DFT results

Within PET-OMat-S (machine-learned potential), trigonal C5 Hf1 Si4 in #156 is found to have a softest optical mode frequency at q = 0 (negative if unstable) of 54.93 cm^-1.